DFT results

reaction Ru(CH2CHCHCH2)(PhEt)* → Ru(CH2CHCHCH)(PhEt)* + H* on Ru(10-15) precovered with 1.2 PhEt per nm², 1.69 nm² cell, PhEt: ethylbenzene by harmonic transition-state theory on rev-vdW-DF2 (remark: this method missed its lab check on clean surfaces' barriers; an adsorbate's ring lies on the surface, and has nearly left its metal; may be too fast, as any rise to the separated fragments isn't counted) -> log10 of the forward rate constant in s⁻¹ (200 °C) 9.3, log10 of the forward rate constant in s⁻¹ (300 °C) 9.9, log10 of the forward rate constant in s⁻¹ (400 °C) 10.3
the reaction Cu(Me-amd)* → Cu* + Me-amd* on Al-terminated θ-CuAl2(001) precovered with 21.9 Cu per nm², 1.46 nm² cell, Me-amd: N,N'-dimethylacetamidinate by harmonic transition-state theory on r2SCAN+rVV10//rev-vdW-DF2 (remark: the same calculation in rev-vdW-DF2 missed its lab check on clean surfaces' barriers; the surface itself rearranges; the layer rearranges into a lower form than its reference; an adsorbed state may be short-lived; the layer has a lower arrangement that the search missed; the barrier may be too high, as the path starts above the reactants' lowest state; counts from the reactant's rearranged layer; the top may be too high, as its layer is in a higher form than the reactant's; the layer is metastable; may be too fast, as any rise to the separated fragments isn't counted) -> log10 of the forward rate constant in s⁻¹ (200 °C) 6.0, log10 of the forward rate constant in s⁻¹ (300 °C) 7.3, log10 of the forward rate constant in s⁻¹ (400 °C) 8.1
the reaction IrO(Cp)* → Ir(Cp)* + O* on Ir(111) by harmonic transition-state theory on optB88-vdW//rev-vdW-DF2 (remark: the same calculation in rev-vdW-DF2 missed its lab check on barriers; an adsorbate's ring lies on the surface, and has nearly left its metal; the barrier may be far too high, as the path may not begin at the reactant's lowest pose) -> log10 of the forward rate constant in s⁻¹ (200 °C) 8.4, log10 of the forward rate constant in s⁻¹ (300 °C) 9.4, log10 of the forward rate constant in s⁻¹ (400 °C) 10.2
the reaction Hf(NH)I* + H* → Hf(NH)* + HI* on Hf/N-terminated HfN(100) by harmonic transition-state theory on r2SCAN+rVV10//rev-vdW-DF2 (remark: the same calculation in rev-vdW-DF2 missed its lab check on barriers; freeing the products takes more than this barrier; probably too high; only an estimate, as no saddle converged; a reactant or product has no intact minimum) -> log10 of the forward rate constant in s⁻¹ (200 °C, per site at unit coverages) -24.1, log10 of the forward rate constant in s⁻¹ (300 °C, per site at unit coverages) -17.3, log10 of the forward rate constant in s⁻¹ (400 °C, per site at unit coverages) -12.5
reaction TiCpCl3* → Ti(cyclo[CCHCHCHCH])Cl3* + H* on Si-terminated C54-TiSi2(111) precovered with 13.9 H per nm², A = 1.36 nm² by harmonic transition-state theory on r2SCAN+rVV10//rev-vdW-DF2 (remark: the same calculation in rev-vdW-DF2 missed its lab check on clean surfaces' barriers; the surface itself rearranges; the layer rearranges into a higher form than its reference, and a lower one may exist; may include a further rebuilding of the surface; no saddle was found on the path; may be too fast, as any rise to the separated fragments isn't counted) -> log10 of the forward rate constant in s⁻¹ (200 °C) -2.6, log10 of the forward rate constant in s⁻¹ (300 °C) 0.0, log10 of the forward rate constant in s⁻¹ (400 °C) 1.9, log10 of the reaction probability per collision from the gas (300 °C, if the layer doesn't block it) -12.4
the reaction N2O* → NO* + N* on Mo(110) precovered with 2.7 CH2CHCH2 per nm², 1.12 nm² cell by harmonic transition-state theory on r2SCAN+rVV10//rev-vdW-DF2 (remark: the same calculation in rev-vdW-DF2 missed its lab check on clean surfaces' barriers; an adsorbed state may be short-lived; it may split as it lands) -> log10 of the forward rate constant in s⁻¹ (200 °C) 6.6, log10 of the forward rate constant in s⁻¹ (300 °C) 7.7, log10 of the forward rate constant in s⁻¹ (400 °C) 8.5
elementary step CH3N(CH3)CH2CHNCH* + * → N(CH3)2* + CH2CHNCH* on Al-terminated NiAl(100) by harmonic transition-state theory on r2SCAN+rVV10//rev-vdW-DF2 (remark: the same calculation in rev-vdW-DF2 missed its lab check on barriers) -> log10 of the forward rate constant in s⁻¹ (200 °C) 5.9, log10 of the forward rate constant in s⁻¹ (300 °C) 7.3, log10 of the forward rate constant in s⁻¹ (400 °C) 8.3, log10 of the backward rate constant in s⁻¹ (300 °C, per site at unit coverages) -0.2
surface reaction RuH(PF3)_ads → RuH_ads + PF3_ads at the Al/Ru-terminated (110) surface of RuAl by harmonic transition-state theory on optB88-vdW//rev-vdW-DF2 (remark: the same calculation in rev-vdW-DF2 missed its lab check on barriers; a ligand is bound by another atom than usual; the saddle has no imaginary mode on a rigid slab) -> log10 of the forward rate constant in s⁻¹ (200 °C) 11.5, log10 of the forward rate constant in s⁻¹ (300 °C) 11.7, log10 of the forward rate constant in s⁻¹ (400 °C) 11.9
the reaction CHCHCCHCHCHC* → CCHCHCHC* + C2H2* on Rh(100) by harmonic transition-state theory on r2SCAN+rVV10//rev-vdW-DF2 (remark: the same calculation in rev-vdW-DF2 missed its lab check on barriers) -> log10 of the forward rate constant in s⁻¹ (200 °C) 1.5, log10 of the forward rate constant in s⁻¹ (300 °C) 3.6, log10 of the forward rate constant in s⁻¹ (400 °C) 5.0, log10 of the backward rate constant in s⁻¹ (300 °C, per site at unit coverages) -0.3
reaction MoCp2* + H* → Mo(Cp)* + CpH* on Si-terminated Mo3Si(110) by harmonic transition-state theory on r2SCAN+rVV10//rev-vdW-DF2 (remark: the same calculation in rev-vdW-DF2 missed its lab check on barriers; an adsorbate's ring lies on the surface, and has nearly left its metal; the saddle is only one stage's, and another may be higher; DFT didn't follow the whole path) -> log10 of the forward rate constant in s⁻¹ (200 °C, per site at unit coverages) 5.2, log10 of the forward rate constant in s⁻¹ (300 °C, per site at unit coverages) 6.7, log10 of the forward rate constant in s⁻¹ (400 °C, per site at unit coverages) 7.8
SiCl2N(CH3)2(ads) → SiClN(CH3)2(ads) + Cl(ads) on tetragonal MoSi2(110) (Mo/Si termination) by harmonic transition-state theory on rev-vdW-DF2 (remark: this method missed its lab check on barriers; no saddle was found on the path) -> log10 of the forward rate constant in s⁻¹ (200 °C) 13.0, log10 of the forward rate constant in s⁻¹ (300 °C) 13.1, log10 of the forward rate constant in s⁻¹ (400 °C) 13.1, log10 of the backward rate constant in s⁻¹ (300 °C, per site at unit coverages) 10.1
elementary step Si2Cl6* → SiCl2SiCl3* + Cl* on the Ni/Si-terminated NiSi(111) surface precovered by 0.6 iPr-dad nm⁻², 1.54 nm² cell, iPr-dad: 1,4-diisopropyl-1,4-diazabutadiene by harmonic transition-state theory on rev-vdW-DF2 (remark: this method missed its lab check on clean surfaces' barriers; may be too fast, as any rise to the separated fragments isn't counted) -> log10 of the forward rate constant in s⁻¹ (200 °C) 6.9, log10 of the forward rate constant in s⁻¹ (300 °C) 7.9, log10 of the forward rate constant in s⁻¹ (400 °C) 8.6, log10 of the reaction probability per collision from the gas (300 °C, if the layer doesn't block it) -3.7
Co(N,N,N',N'-tetramethylethylenediamine)Cl2* + SiI3* → Co(N,N,N',N'-tetramethylethylenediamine)Cl* + SiClI3* on Si-terminated CoSi2(111), tmeda: tetramethylethylenediamine by harmonic transition-state theory on optB88-vdW//rev-vdW-DF2 (remark: the same calculation in rev-vdW-DF2 missed its lab check on barriers; close to its periodic image, so may depend on the cell's size; the path may rise further; the barrier may be far too high, as the path may not begin at the reactant's lowest pose; only an estimate, as no saddle converged) -> log10 of the forward rate constant in s⁻¹ (200 °C, per site at unit coverages) -5.3, log10 of the forward rate constant in s⁻¹ (300 °C, per site at unit coverages) -2.2, log10 of the forward rate constant in s⁻¹ (400 °C, per site at unit coverages) 0.0
reaction Cu(hfac)(cod)* + H* → Cu(cod)* + Hhfac* on Al/Cu-terminated η2-CuAl(001) (axes b < c < a), Hhfac: hexafluoroacetylacetone (enol), cod: 1,5-cyclooctadiene, hfac: hexafluoroacetylacetonate by harmonic transition-state theory on r2SCAN+rVV10//rev-vdW-DF2 (remark: the same calculation in rev-vdW-DF2 missed its lab check on barriers; an adsorbed state has a lower form, perhaps behind a barrier; a lower path, on which other bonds change too, may exist; the path's real top is probably higher; probably too high; only an estimate, as no saddle converged) -> log10 of the forward rate constant in s⁻¹ (200 °C, per site at unit coverages) -0.6, log10 of the forward rate constant in s⁻¹ (300 °C, per site at unit coverages) 2.0, log10 of the forward rate constant in s⁻¹ (400 °C, per site at unit coverages) 3.8
elementary step CH3CH* + * → CH3C* + H* on Ni2Al3(10-11) with Al termination by harmonic transition-state theory on RPBE//rev-vdW-DF2 -> log10 of the forward rate constant in s⁻¹ (200 °C) -1.7, log10 of the forward rate constant in s⁻¹ (300 °C) 1.0, log10 of the forward rate constant in s⁻¹ (400 °C) 2.9, log10 of the backward rate constant in s⁻¹ (300 °C, per site at unit coverages) -2.9
splitting of SiHOCH3* into CH3O* and SiH* on the silicon-terminated (021) face of ZrSi2 (c the shortest axis, b the longest) by harmonic transition-state theory on RPBE//rev-vdW-DF2 -> log10 of the forward rate constant in s⁻¹ (200 °C) 9.5, log10 of the forward rate constant in s⁻¹ (300 °C) 10.2, log10 of the forward rate constant in s⁻¹ (400 °C) 10.7, log10 of the backward rate constant in s⁻¹ (300 °C, per site at unit coverages) 1.7
elementary step SiH2Cl2* → SiH2Cl* + Cl* on the Co/Si-terminated CoSi(100) surface precovered by 0.6 iPr-dad nm⁻², 1.56 nm² cell, iPr-dad: 1,4-diisopropyl-1,4-diazabutadiene by harmonic transition-state theory on r2SCAN+rVV10//rev-vdW-DF2 (remark: the same calculation in rev-vdW-DF2 missed its lab check on clean surfaces' barriers; the energy of spin polarization is rev-vdW-DF2's; an adsorbed state may be short-lived; the barrier may be far too high, as the path may not begin at the reactant's lowest pose; the slab's lower magnetic state isn't used) -> log10 of the forward rate constant in s⁻¹ (200 °C) 7.6, log10 of the forward rate constant in s⁻¹ (300 °C) 8.5, log10 of the forward rate constant in s⁻¹ (400 °C) 9.1
reaction ZrCpCl3* → ZrCl3* + (Cp)* on Al-terminated D023-ZrAl3(110) by harmonic transition-state theory on r2SCAN+rVV10//rev-vdW-DF2 (remark: the same calculation in rev-vdW-DF2 missed its lab check on barriers; DFT didn't follow the whole path) -> log10 of the forward rate constant in s⁻¹ (200 °C) -1.4, log10 of the forward rate constant in s⁻¹ (300 °C) 1.2, log10 of the forward rate constant in s⁻¹ (400 °C) 3.1, log10 of the backward rate constant in s⁻¹ (300 °C, per site at unit coverages) 4.9, log10 of the reaction probability per collision from the gas (300 °C) -2.6